DFT results

Cs$_3$Cu$_3$As$_2$ in R$\bar{3}$m by r2SCAN+rVV10 -> minimum Cu–As interatomic distance 2.32 angstrom, minimum Cs–As interatomic distance 3.63 angstrom, minimum Cs–Cu interatomic distance 3.64 angstrom
LiTlGe$_2$Cl$_6$ in C2/c by r2SCAN+rVV10 -> minimum Ge–Cl interatomic distance 2.35 angstrom, minimum Li–Cl interatomic distance 2.44 angstrom, minimum Tl–Cl interatomic distance 3.20 angstrom
NaSrLaF$_6$ in P3 by r2SCAN -> minimum Na–F interatomic distance 2.35 angstrom, minimum La–F interatomic distance 2.41 angstrom, minimum Sr–F interatomic distance 2.49 angstrom
Zr$_4$Zn$_2$In$_5$ in P2/m by r2SCAN -> nearest-neighbour spacing d(Zn–Zn) 2.56 angstrom, minimum Zn–In interatomic distance 2.82 angstrom, minimum Zr–Zn interatomic distance 2.87 angstrom, nearest-neighbour spacing d(In–In) 2.95 angstrom
TiNiCu$_2$ in F$\bar{4}$3m by r2SCAN -> minimum Ni–Cu interatomic distance 2.52 angstrom, minimum Ti–Cu interatomic distance 2.52 angstrom, minimum Ti–Ni interatomic distance 2.52 angstrom
Mo$_2$ZnC in R3m by r2SCAN -> minimum Mo–C interatomic distance 2.10 angstrom, minimum Mo–Zn interatomic distance 2.78 angstrom
NaY$_3$F$_{10}$ in Fm$\bar{3}$m by r2SCAN -> minimum Y–F interatomic distance 2.19 angstrom, minimum Na–F interatomic distance 2.71 angstrom
CaLaMgNbO6 in Cm by r2SCAN -> minimum Nb–O interatomic distance 1.97 angstrom, minimum Mg–O interatomic distance 2.05 angstrom, minimum La–O interatomic distance 2.34 angstrom, minimum Ca–O interatomic distance 2.35 angstrom
CoF$_2$ (cobalt difluoride) in Pbcn by r2SCAN+U -> minimum Co–F interatomic distance 2.03 angstrom
C$_{24}$H$_{22}$O$_4$ in P$\bar{1}$ by r2SCAN+rVV10 -> minimum C–H interatomic distance 1.08 angstrom, minimum C–O interatomic distance 1.23 angstrom, nearest-neighbour spacing d(C–C) 1.38 angstrom
Sr$_2$MgTaO$_6$ in Fm$\bar{3}$m by r2SCAN -> minimum Ta–O interatomic distance 1.97 angstrom, minimum Mg–O interatomic distance 2.03 angstrom, minimum Sr–O interatomic distance 2.83 angstrom
Er$_6$MnTe$_2$ in P$\bar{6}$2m by r2SCAN+rVV10 -> minimum Er–Mn interatomic distance 2.82 angstrom, minimum Er–Te interatomic distance 3.16 angstrom
Ca$_2$TaWN$_5$ in Cmc2$_1$ by r2SCAN -> minimum W–N interatomic distance 1.80 angstrom, minimum Ta–N interatomic distance 1.88 angstrom, minimum Ca–N interatomic distance 2.39 angstrom
Y$_3$ScGe$_2$C in Immm by r2SCAN -> minimum Sc–C interatomic distance 2.22 angstrom, minimum Y–C interatomic distance 2.32 angstrom, minimum Y–Ge interatomic distance 2.98 angstrom
Fe$_3$IrPt$_4$ in Pmma by r2SCAN -> minimum Fe–Pt interatomic distance 2.65 angstrom, minimum Fe–Ir interatomic distance 2.69 angstrom, nearest-neighbour spacing d(Pt–Pt) 2.69 angstrom
Mg8RuAg2 in C2/m by r2SCAN -> minimum Mg–Ru interatomic distance 2.68 angstrom, minimum Mg–Ag interatomic distance 2.79 angstrom, nearest-neighbour spacing d(Mg–Mg) 2.86 angstrom
CaMg$_2$AgIn$_4$ in R$\bar{3}$m by r2SCAN -> minimum Ag–In interatomic distance 2.96 angstrom, minimum Mg–In interatomic distance 2.97 angstrom, minimum Ca–In interatomic distance 3.23 angstrom
SrGdF5 in C2/c by r2SCAN -> minimum Gd–F interatomic distance 2.29 angstrom, minimum Sr–F interatomic distance 2.53 angstrom
RbCeCr$_2$O$_8$ in C2/m by r2SCAN+U -> minimum Cr–O interatomic distance 1.60 angstrom, minimum Ce–O interatomic distance 2.36 angstrom, minimum Rb–O interatomic distance 2.95 angstrom
NH$_4$Li(NH$_3$)$_4$PNH$_2$S$_3$·NH$_3$ in P$\bar{1}$ by r2SCAN+rVV10 -> minimum N–H interatomic distance 1.01 angstrom, minimum P–N interatomic distance 1.70 angstrom, minimum P–S interatomic distance 2.01 angstrom, minimum Li–N interatomic distance 2.05 angstrom
Y4PTeS2 in P2/m by r2SCAN -> minimum Y–S interatomic distance 2.71 angstrom, minimum Y–P interatomic distance 2.80 angstrom, minimum Y–Te interatomic distance 3.02 angstrom
VSeI in I-4m2 by r2SCAN+rVV10 -> minimum V–Se interatomic distance 2.41 angstrom, minimum V–I interatomic distance 2.85 angstrom
Fr$_3$PdF$_5$ in P4/mbm by r2SCAN -> minimum Pd–F interatomic distance 1.97 angstrom, minimum Fr–F interatomic distance 2.97 angstrom
AgSc$_2$InTe$_4$ in Cmcm by r2SCAN+rVV10 -> minimum Ag–Te interatomic distance 2.73 angstrom, minimum Sc–Te interatomic distance 2.95 angstrom, minimum In–Te interatomic distance 3.24 angstrom